Calculated properties

| crystal | symmetry | functional | remark | result |
|---|---|---|---|---|
| CuNiAlF6 | P-31c, no. 163 | r²SCAN+U | - | avg. spin mag. moment per Ni (own + induced) 2 μB |
| SrRh3Ge2 | P6/mmm | r2SCAN meta-GGA | - | VLT (10 nm film) 30 %; hyperbolic spectral bandwidth Δ(ħω) 0.00 eV; mean imaginary part of the interband dielectric function from 800 to 2500 nm 18 |
| FeSc2PuO8 | Cmmm, no. 65 | r²SCAN+U | - | electron effective mass for density of states calculations 18 m0; 300 K effective density of conduction-band states NC 2e+21 per cm³; gap to the next-higher conduction band in the same spin channel 0.10 eV; effective mass of holes 3.4 m0; valence-band density-of-states effective mass 4.3 m0; valence band effective density of states Nv at room temperature 2.2e+20 per cm³ |
| Y2NiF8 | C2/m, no. 12 | r²SCAN+U shifted to the HSE06 gap | - | n(0) 1.53; electronic part of the relative permittivity (εel) 2.33; RI at 589 nm 1.54; birefringence in the long-wavelength limit 0.048; birefringence (λ = 589 nm) 0.050; Abbe number (νd) 86 |
| C13H9ClN2O2S | P-1 | r²SCAN+rVV10 | - | EFG tensor eigenvalue Vzz for S 2.32 ×10²¹ V/m²; S-site field-gradient asymmetry parameter 0.90; S NQCC (absolute value) 3.89 MHz; highest S NQR frequency 2.19 MHz; EFG tensor eigenvalue Vzz for Cl 34.7 ×10²¹ V/m²; Cl-site field-gradient asymmetry parameter 0.10 |
| Cu2Au2Ga | C2/c, no. 15 | r2SCAN meta-GGA | metallic, and in good metals electrons carry most of the heat | Pugh's ratio B/G 5.23; longitudinal speed of sound 3.65 km s⁻¹; shear sound velocity 1.42 km s⁻¹; average acoustic velocity 1.61 km s⁻¹; T_Debye 196 K; minimum lattice thermal conductivity κ_min 0.60 W m-1 K-1 |
| KSc(CO3)2 | R-3, no. 148 | r2SCAN meta-GGA | - | r2SCAN band gap before spin-orbit correction 4.36 eV |
| Rb2BaSnSe4 | I-42m, no. 121 | r²SCAN+rVV10 | - | average Bader volume per Rb atom 26.9 Å^3; average Bader volume per Ba atom 29.2 Å^3; average Bader volume per Sn atom 21.0 Å^3; average Bader volume per Se atom 39.3 Å^3 |
| AlP3O9 (aluminum metaphosphate) | Cc, no. 9 | r2SCAN meta-GGA | - | conduction-band effective mass 0.53 m0 |
| Ca2CeO4 | Pbam | r2SCAN meta-GGA | - | hole effective mass along the c axis 4.2 m0; hole effective mass along a 4.3 m0; effective mass of holes in the b direction 4.5 m0 |
| KNaZrS3 | C2/c, no. 15 | r²SCAN+rVV10 | - | electron effective mass for density of states calculations 2.2 m0; 300 K effective density of conduction-band states NC 7.9e+19 per cm³; energy separation to the next conduction band 0.50 eV; effective mass of holes 1.3 m0; valence-band density-of-states effective mass 1.3 m0; valence band effective density of states Nv at room temperature 3.8e+19 per cm³ |
| VFe2Ir5 | Fmm2, no. 42 | r2SCAN meta-GGA | - | elastic constant C44 69.6 GPa; elastic constant C55 141 GPa; elastic constant C66 131 GPa |